First-principles data

| Formula | Symmetry | Functional | Theoretical VBM–CBM gap [eV] |
|---|---|---|---|
| Cu7Te6 | P-3m1 | r²SCAN+rVV10 | 0.00 |